Simulation summary

With r2SCAN meta-GGA, we obtain for Al3TeS2 (Cm) a magnetic moment per atom of 0.00 μB/atom.

With r2SCAN+rVV10, we obtain for a ScGaS3(010) slab (Cmc21) a VBM depth below vacuum of 6.90 eV.

Calculations on Pt4ZnGa4Si3 (P-43m) with r2SCAN meta-GGA yield a computed band-gap energy of 0.00 eV.

Calculations on a neutral Br vacancy in La8LuSc7SbAsSe12S8Br2 (P1) with r2SCAN meta-GGA yield a net magnetic moment of the vacancy supercell relative to the pristine supercell of 1 μB.